Calculated properties

We ran r2SCAN + SOC on electrons in MgSiP2 [Pna21] and found that its maximum power factor per unit relaxation time (PF/τ) at room temperature is 27 ×10¹⁰ W/(m K² s), its maximum power factor per unit relaxation time (PF/τ) at 600 K is 59 ×10¹⁰ W/(m K² s) and its maximum power factor per unit relaxation time (PF/τ) at 900 K is 77 ×10¹⁰ W/(m K² s).
We ran HSE06 + SOC on conduction electrons in sulvanite-type Cu3NbTe4 and found that its maximum power factor per unit relaxation time (PF/τ) at room temperature is 14 ×10¹⁰ W/(m K² s), its maximum power factor per unit relaxation time (PF/τ) at 600 K is 31 ×10¹⁰ W/(m K² s) and its maximum power factor per unit relaxation time (PF/τ) at 900 K is 45 ×10¹⁰ W/(m K² s).
We ran HSE06 + SOC on electrons in SrNb2V2O11 [Cm] and found that its maximum power factor per unit relaxation time (PF/τ) at room temperature is 9.4 ×10¹⁰ W/(m K² s), its maximum power factor per unit relaxation time (PF/τ) at 600 K is 29 ×10¹⁰ W/(m K² s) and its maximum power factor per unit relaxation time (PF/τ) at 900 K is 42 ×10¹⁰ W/(m K² s).
When conduction electrons in rhombohedral RbZn2(BO3)Cl2 [R32, no. 155] is calculated with HSE06 + SOC, the maximum power factor per unit relaxation time (PF/τ) at room temperature is 2.9 ×10¹⁰ W/(m K² s), the maximum power factor per unit relaxation time (PF/τ) at 600 K is 8.0 ×10¹⁰ W/(m K² s) and the maximum power factor per unit relaxation time (PF/τ) at 900 K is 14 ×10¹⁰ W/(m K² s).
We ran HSE06 + SOC on conduction electrons in trigonal BaMg2P2 [P-3m1, no. 164] and found that its maximum power factor per unit relaxation time (PF/τ) at room temperature is 14 ×10¹⁰ W/(m K² s), its maximum power factor per unit relaxation time (PF/τ) at 600 K is 38 ×10¹⁰ W/(m K² s) and its maximum power factor per unit relaxation time (PF/τ) at 900 K is 65 ×10¹⁰ W/(m K² s).
When electrons in Ca2Bi2O2Se3 [C2/m] is calculated with r2SCAN + SOC (remark: The undoped crystal's own electrons and holes change the coefficient by 10 μV/K or more up to 10¹⁹ per cm³ at 900 K, and the second set's often at heavier doping and lower temperature too. Those values hang on the gap, and on giving electrons and holes the same relaxation time. r2SCAN usually makes a gap too narrow. HSE06 gives these bands a gap of 0.97 eV), the maximum power factor per unit relaxation time (PF/τ) at room temperature is 22 ×10¹⁰ W/(m K² s), the maximum power factor per unit relaxation time (PF/τ) at 600 K is 50 ×10¹⁰ W/(m K² s) and the maximum power factor per unit relaxation time (PF/τ) at 900 K is 65 ×10¹⁰ W/(m K² s).
When electrons in Sr2CaWO6 [P21/c] is calculated with HSE06 + SOC, the peak thermoelectric power factor per relaxation time at room temperature for a thermopower magnitude of 100 μV/K or more is 13 ×10¹⁰ W/(m K² s).
When electrons in Ba3(BO3)(PO4) [P63mc] is calculated with r2SCAN + SOC, the maximum power factor per unit relaxation time (PF/τ) at room temperature is 3.5 ×10¹⁰ W/(m K² s), the maximum power factor per unit relaxation time (PF/τ) at 600 K is 8.1 ×10¹⁰ W/(m K² s) and the maximum power factor per unit relaxation time (PF/τ) at 900 K is 12 ×10¹⁰ W/(m K² s).